DFT results

an unsupported 6-cation-layer Hf0.5Zr0.5O2 (-111) slab cleaved from the monoclinic P21/c phase (Hf and Zr in alternate planes, bare, doped with 1 La for Hf and 1 interstitial H per 44 Å² cell, dopants in the outermost cation layer) was studied in one-shot HSE06 on r²SCAN+rVV10 orbitals and geometries (remark: not checked against measurements), where its solution energy with chemical potentials set by H2O, hexagonal La2O3 and monoclinic HfO2 equals -1.762 eV per La.